Calculated properties

## free-standing ZrO$_2$ slab (parent phase: polar orthorhombic Pca21, orientation: (001), cation layers: 6), polar c direction, each 53 Å² 1×2 cell carrying 2 OH⁻ on its positive polar surface and as many H⁺ on its negative one, with 1 Hf in place of Zr in the outermost cation plane on the positive side
PBEsol on r²SCAN+rVV10 geometries results
remark: not checked against measurements
solution energy (taking up monoclinic HfO2 and giving off monoclinic ZrO2): 0.022 eV per Hf